First-principles data

In interfacial diffusion along the coincidence boundary between Cu(111) and 3C-SiC(111) terminated by Si, 13:9 surface unit cells, twist angle 13.9°, in-plane strain in SiC of -1.4% and -1.4% by RPBE (remark: the same calculation in r2SCAN missed its lab check; an idealized interface) -> migration energy of the In–vacancy pair on Cu sites along [$\bar{1}$01] 0.74 eV, migration energy of the In–vacancy pair on Cu sites along [1$\bar{2}$1] 0.74 eV
interfacial diffusion of In at the Cu(111)/Ru(0001) coincidence interface, 13:12 interface supercell, azimuthal rotation 16.1°, misfit strain of -2.7% and -2.7% taken up by Ru by DFT-PBEsol (remark: the same calculation in r2SCAN missed its lab check; an idealized interface) -> migration energy of the In–vacancy pair on Cu sites along [$\bar{1}$01] 0.94 eV, migration energy of the In–vacancy pair on Cu sites along [1$\bar{2}$1] 0.94 eV